DFT results

zinc-blende MgSe (space group F-43m) by HSE06 -> theoretical direct gap E_g^dir 3.62 eV [lab value: band gap 4.05 eV (zinc blende, 300 K)]